Computed values

| Formula | Symmetry | Case | Functional | Remark | Formation energy [eV] |
|---|---|---|---|---|---|
| SnS2 | Fd-3m, cubic | neutral S vacancy, S-rich conditions | r2SCAN | - | 2.1 |
| Ag2PdO2 | Immm, orthorhombic | neutral Pd vacancy, Pd-rich conditions | r2SCAN | - | 1.6 |
| W2N | P6_3/mmc, hexagonal | neutral N vacancy, N-rich conditions | r2SCAN | - | 3.3 |
| PdCr2Te4 | Fd-3m, cubic | neutral Cr vacancy, Cr-rich conditions | r2SCAN+rVV10 | - | 2.3 |
| Ni4B3 | C2/c | neutral B vacancy, site 4e at 0 0.92 0.25, B-rich | r2SCAN | - | 0.7 |
| InHf3N2 | P63/mmc | neutral Hf vacancy, site 4f at 1/3 2/3 0.13, Hf-rich | r2SCAN | - | 2.5 |
| CaLa5N6 | C2/m, monoclinic | neutral N vacancy, N-rich chemical potentials, position 8j, (x, y, z) = (0.25, 0.33, 0.75) | r2SCAN | - | -0.7 |
| Co2RuGa3 | P4/mmm, tetragonal | neutral Co vacancy, Co-rich conditions | r2SCAN | - | 0.4 |
| NaCl-type TmAs | - | neutral Tm vacancy, Tm-rich conditions | r2SCAN | - | 6.6 |
| FeCuSb | P4/nmm, tetragonal | neutral Fe vacancy, Fe-rich conditions | r2SCAN | - | 0.6 |
| ordered InSb0.125As0.875 | F-43m, cubic | neutral In vacancy, Wyckoff 16e, x = 0.13, y = 0.13, z = 0.13, indium-rich growth conditions | r2SCAN+rVV10 | - | 3.1 |
| MgSnP2 | I-42d, tetragonal | neutral Sn vacancy, Sn-rich conditions | r2SCAN | ends as P on Sn's site beside a vacancy of P | 2.2 |
| zero-dimensional perovskite Cs4PbBr6 | R-3c, rhombohedral | neutral Cs vacancy, Wyckoff position 6a at (0, 0, 0.25), Cs-rich limit | r2SCAN+rVV10 | - | 4.7 |
| ErSF | P4/nmm, tetragonal | neutral Er vacancy, Er-rich conditions | r2SCAN | - | 9.5 |
| Bi12SnO20 | I23, cubic | neutral O vacancy, O-rich growth conditions, 8c site at fractional coordinates (0.39, 0.39, 0.39) | r2SCAN | - | 2.6 |
| hexagonal GeSb4Te7 | P-3m1, trigonal | neutral Te vacancy, Te-rich growth conditions, 2c site at fractional coordinates (0, 0, 0.22) | r2SCAN+rVV10 | - | 1.5 |